Compound & Symmetry & Case & Theory & Remark & Result \\
\hline
Sc$_2$CrC$_2$ & No. 12 & - & vdW-DF3-opt1 & - & density of states within about 0.2 eV of the Fermi level 0.651 states/eV per atom \\
In2SiS & P-4m2 & - & PBE0+SOC & - & bulk modulus 56 GPa \\
CrIr2Zn & P4/mmm & (110) surface, 5.8 Å film & PBEsol+SOC & doubtful & surface energy 2.89 J/m2 \\
Ga$_3$Al$_3$SbP$_2$As$_3$ & No. 8 & - & evGW0@PBEsol & - & calculated band gap 1.62 eV \\
K2HfTaO6 & Fm-3m & Cs substituting for K, 1 in 8 & PET-OMat-S (machine-learned potential) & - & substitution energy 1.16 eV \\
ZrNbGa & I4/mmm & (100) surface, 7.6 Å film & r2SCAN+SOC & doubtful: it includes the strain energy of another functional's geometry & surface energy 2.22 J/m2 \\
VW$_2$Si$_6$ & No. 21 & - & r2SCAN+SOC & - & density of states within about 0.4 eV of the Fermi level 0.263 states/eV per atom \\
SrBeAsH & P3m1 & (11-20) surface, 7.9 Å film & DFT-HSE06 & - & calculated smallest direct gap 2.365 eV \\
SrCoRuGe$_2$ & No. 119 & neutral V$_{\mathrm{Ge}}$ center, 25-atom host supercell, chemical potentials taken from the elemental phases & MACE-MPA-0 (machine-learned potential) & - & formation energy 2.95 eV \\
CaZn$_2$Al$_2$ & No. 67 & Tl$_{\mathrm{Al}}$ center (5-fold site), 1/12 substitution & BEEF-vdW & doubtful: it includes the strain energy of another functional's geometry & substitution energy 0.61 eV \\
KGaH$_2$ & No. 63 & - & DFT-r2SCAN & - & formation energy -0.30 eV/atom \\
ZnSnPSb & Cc & (010) surface, 12.7 Å film & DFT-PBEsol & - & surface energy 0.61 J/m2 \\